When TaC/Ge(111) is calculated with r²SCAN with HSE06 band edges (remark: this method failed its lab check), the n-type Schottky barrier is 0.51 eV and the p-type Schottky barrier is 0.14 eV. We ran r²SCAN with HSE06 band edges on Zr2Pd/AlGaN2(0001) (remark: this method failed its lab check) and found that its n-type Schottky barrier is 1.31 eV and its p-type Schottky barrier is 2.87 eV. When Ni3Si/Si(001), with interfacial H is calculated with r²SCAN with HSE06 band edges (remark: this method failed its lab check), the n-type Schottky barrier is 0.57 eV and the p-type Schottky barrier is 0.55 eV. We ran r²SCAN+rVV10 with HSE06 band edges on tetragonal HfO2(001) with a cubic ScPt3(100) overlayer (remark: this method failed a lab check: a barrier's change between two metals on one substrate) and found that its n-type Schottky barrier is 1.19 eV and its p-type Schottky barrier is 5.12 eV. When Ta on ZnO is measured, the Schottky barrier for electrons is 0.3 eV (300 K, n-type, highest reported value). When Ta on ZnO(10-10) is calculated with r²SCAN with HSE06 band edges (remark: this method failed its lab check), the n-type Schottky barrier is -0.15 eV and the p-type Schottky barrier is 2.65 eV. When the Sn(101)–MoTe2 monolayer interface is calculated with r²SCAN+rVV10 with HSE06 band edges (remark: this method failed a lab check: a barrier's change between two contacts, against spectra), the n-type Schottky barrier is 0.517 eV and the p-type Schottky barrier is 0.859 eV. When rhombohedral KLaO2(10-14) with a β′-NbRu(101) overlayer is calculated with r²SCAN+rVV10 with HSE06 band edges (remark: this method failed a lab check: a barrier's change between two metals on one substrate), the n-type Schottky barrier is 1.50 eV and the p-type Schottky barrier is 3.63 eV. We ran r²SCAN+rVV10 with HSE06 band edges on Cu(111) in contact with GeO2(110) (rutile structure) and found that its n-type Schottky barrier is 0.48 eV. We ran r²SCAN+rVV10 with HSE06 band edges on monolayer GaSe on ZrC(100) (remark: this method failed a lab check: a barrier's change between two contacts, against spectra) and found that its n-type Schottky barrier is 0.49 eV and its p-type Schottky barrier is 2.498 eV. We ran r²SCAN+rVV10 with HSE06 band edges on Mo(110) in contact with Li2SiO3(100) (lithium metasilicate type) and found that its n-type Schottky barrier is 2.75 eV. We ran r²SCAN+rVV10 with HSE06 band edges on tetragonal AgGaS2(110) with a cubic TiC(100) overlayer (remark: this method failed a lab check: a barrier's change between two metals on one substrate) and found that its n-type Schottky barrier is 1.44 eV and its p-type Schottky barrier is 0.83 eV. We ran r²SCAN with HSE06 band edges on Pd/AlN(000-1) (remark: this method failed its lab check) and found that its n-type Schottky barrier is 3.80 eV and its p-type Schottky barrier is 1.81 eV. When hexagonal InN(11-20) with a cubic TiN(100) overlayer is calculated with r²SCAN+rVV10 with HSE06 band edges (remark: this method failed a lab check: a barrier's change between two metals on one substrate), the n-type Schottky barrier is -0.81 eV and the p-type Schottky barrier is 1.49 eV. We ran r²SCAN with HSE06 band edges on Li on Ga2AsP(001) (remark: this method failed a lab check: a barrier's change between two contacts on one III–V crystal; this method failed a lab check: a barrier's change between two nitrides or other such compounds on Si or Ge) and found that its n-type Schottky barrier is 0.74 eV and its p-type Schottky barrier is 1.07 eV. When Im-3m W(110) on P41212 MgAs4(100) is calculated with r²SCAN+rVV10 with HSE06 band edges (remark: this method failed a lab check: a barrier's change between two metals on one substrate), the n-type Schottky barrier is 1.09 eV and the p-type Schottky barrier is 0.31 eV. When I41md TaP(103) on R-3m NaInSe2(10-14) is calculated with r²SCAN+rVV10 with HSE06 band edges (remark: this method failed a lab check: a barrier's change between two metals on one substrate), the n-type Schottky barrier is 0.10 eV and the p-type Schottky barrier is 1.69 eV.